DFT results

DFT (r2SCAN) run on Y6Ta12ON23 [Cm] finished: density of states within about 0.4 eV of the Fermi energy = 0.170 states/eV per atom
MS1 run on Al₆VTa [P4/mmm, tetragonal], zirconium atom occupying a tantalum lattice site (Zr(Ta)), 1-in-4 replacement finished: density of states within about 0.4 eV of the Fermi energy = 0.246 states/eV per atom